First-principles data

r2SCAN run on LuNiP (space group P63/mmc) finished: enthalpy of formation = -1.29 eV atom⁻¹
r2SCAN run on PtAl16Ti7O40 (space group #42) finished: enthalpy of formation = -3.15 eV atom⁻¹